Calculated properties

## Sn2CuAu, film with its surfaces parallel to the (10-10) planes, thickness ≈ 8 Å
GGA-PBE results
mean density of states in a window of roughly ±0.2 eV centred on EF: 0.605 states/eV per atom

## TaN, (10-10) film, about 7 Å thick
revPBE results
mean density of states in a window of roughly ±0.2 eV centred on EF: 0.369 states/eV per atom

## MoWGe2Si2(010) surface (Amm2, No. 38), 9.3 Å thick film
GGA-PBE results
mean density of states in a window of roughly ±0.2 eV centred on EF: 0.511 states/eV per atom

## Al2NiRu(110) surface (P4/mmm, No. 123), 12.6 Å thick film
r²SCAN results
mean density of states in a window of roughly ±0.2 eV centred on EF: 0.429 states/eV per atom